Calculated properties

We ran WC on PbHg$_{3}$Te$_{4}$ [#215] and found that its m$_{h}$* (harmonic average over directions) is 0.955 m0.

We ran DFT (LDA) on CaSr$_{3}$S$_{4}$ [#123] and found that its m$_{h}$* (harmonic average over directions) is 0.469 m0.